Simulation summary

Within HSE06, Ag2Ga2TeS3 [C2] is found to have a calculated smallest valence-to-conduction band separation at the same k-point of 1.92 eV. monoclinic Nb₂MgPb₂O₁₀ [#4] was studied in HSE06, where its calculated smallest valence-to-conduction band separation at the same k-point equals 1.77 eV and its calculated energy gap including spin-orbit interaction equals 1.80 eV. hexagonal V₆Ca₁₀O₂₅ [#174] was studied in HSE06, where its calculated smallest valence-to-conduction band separation at the same k-point equals 3.81 eV. Within HSE06, orthorhombic Ca₈Sb₂Te₅ [#63] is found to have a calculated smallest valence-to-conduction band separation at the same k-point of 1.76 eV. cubic Al₄Ga₆Zn₃Ge₃P₁₆ [#218] was studied in HSE06, where its calculated smallest valence-to-conduction band separation at the same k-point equals 2.23 eV. Pb3HfO8 [P2] was studied in HSE06, where its calculated smallest valence-to-conduction band separation at the same k-point equals 1.82 eV. Within HSE06, monoclinic MoWO₆ [#7] is found to have a calculated smallest valence-to-conduction band separation at the same k-point of 3.08 eV. triclinic NbY₃O₇ [#1] was studied in HSE06, where its calculated smallest valence-to-conduction band separation at the same k-point equals 4.64 eV. Within HSE06, monoclinic Al₄CO₄ [#9] is found to have a calculated smallest valence-to-conduction band separation at the same k-point of 5.07 eV. Within HSE06, monoclinic Al₂YLuO₆ [#11] is found to have a calculated smallest valence-to-conduction band separation at the same k-point of 7.68 eV and a calculated energy gap including spin-orbit interaction of 7.62 eV. Within HSE06, monoclinic Ti₅Hg₃Br₄Cl₆ [#8] is found to have a calculated smallest valence-to-conduction band separation at the same k-point of 1.17 eV and a calculated energy gap including spin-orbit interaction of 1.09 eV. Within HSE06, TlBa2TaO6 [R-3] is found to have a calculated smallest valence-to-conduction band separation at the same k-point of 4.05 eV and a calculated energy gap including spin-orbit interaction of 3.75 eV. Within HSE06, ThZr2O6 [C2/m] is found to have a calculated smallest valence-to-conduction band separation at the same k-point of 6.36 eV, a ρ_calc of 6.45 g/cm³ and a decomposition energy (negative if stable) of 54 meV/atom. monoclinic Na₁₂Nb₄O₁₇ [#8] was studied in HSE06, where its calculated smallest valence-to-conduction band separation at the same k-point equals 5.01 eV, its calculated energy gap including spin-orbit interaction equals 5.01 eV, its ρ_calc equals 3.76 g/cm³ and its decomposition energy (negative if stable) equals 49 meV/atom. Within HSE06, rhombohedral IrBa₄O₆ [#167] is found to have a calculated smallest valence-to-conduction band separation at the same k-point of 1.53 eV. tetragonal Ge₂Se₃S [#142] was studied in HSE06, where its calculated smallest valence-to-conduction band separation at the same k-point equals 2.29 eV. monoclinic HfRb₂Te₃ [#14] was studied in HSE06, where its calculated smallest valence-to-conduction band separation at the same k-point equals 0.80 eV and its calculated energy gap including spin-orbit interaction equals 0.67 eV. Within HSE06, tetragonal PdCs₈I₆ [#123] is found to have a calculated smallest valence-to-conduction band separation at the same k-point of 1.39 eV and a calculated energy gap including spin-orbit interaction of 1.17 eV. rhombohedral Sc₂BiYS₆ [#146] was studied in r2SCAN, where its calculated smallest valence-to-conduction band separation at the same k-point equals 2.10 eV and its calculated energy gap including spin-orbit interaction equals 1.67 eV. Within HSE06, monoclinic Na₂NbO₆As [#15] is found to have a calculated smallest valence-to-conduction band separation at the same k-point of 5.00 eV. monoclinic ZrPbCa₂O₆ [#14] was studied in HSE06, where its calculated smallest valence-to-conduction band separation at the same k-point equals 4.06 eV and its calculated energy gap including spin-orbit interaction equals 3.82 eV. hexagonal perovskite Ru₂DyBa₃O₉ was studied in HSE06 (remark: 4f levels left out), where its calculated smallest valence-to-conduction band separation at the same k-point equals 1.70 eV. Zn4Sb2Te3 [P2221] was studied in HSE06, where its calculated smallest valence-to-conduction band separation at the same k-point equals 1.87 eV and its calculated energy gap including spin-orbit interaction equals 1.61 eV. La(SeO3)F [P21/c] was studied in HSE06, where its calculated smallest valence-to-conduction band separation at the same k-point equals 5.46 eV and its calculated energy gap including spin-orbit interaction equals 5.39 eV. orthorhombic Al₂GaAs₂P [#36] was studied in HSE06, where its calculated smallest valence-to-conduction band separation at the same k-point equals 2.37 eV, its ρ_calc equals 3.82 g/cm³ and its decomposition energy (negative if stable) equals 21 meV/atom. Within HSE06, orthorhombic GaO [#61] is found to have a calculated smallest valence-to-conduction band separation at the same k-point of 2.94 eV, a calculated energy gap including spin-orbit interaction of 2.94 eV, a ρ_calc of 4.90 g/cm³ and a decomposition energy (negative if stable) of -42 meV/atom. Within HSE06, monoclinic In₂Ag₂Te₃S [#5] is found to have a calculated smallest valence-to-conduction band separation at the same k-point of 1.06 eV. orthorhombic In₂O₃ [#62] was studied in HSE06, where its calculated smallest valence-to-conduction band separation at the same k-point equals 1.74 eV and its calculated energy gap including spin-orbit interaction equals 1.68 eV. Experimentally, In2O3 (cubic, Ia-3) has a band gap of 2.8 eV and a band gap of 2.8 eV (direct). Within HSE06, Hg2Mo3I7Br [P-1] is found to have a calculated smallest valence-to-conduction band separation at the same k-point of 2.51 eV. BaSiBO4F [P21/c] was studied in HSE06, where its calculated smallest valence-to-conduction band separation at the same k-point equals 7.34 eV. monoclinic CdPbBr₄ [#13] was studied in HSE06, where its calculated smallest valence-to-conduction band separation at the same k-point equals 3.99 eV. Cs2VSe3 [C2/m] was studied in HSE06, where its calculated smallest valence-to-conduction band separation at the same k-point equals 2.32 eV and its calculated energy gap including spin-orbit interaction equals 2.28 eV.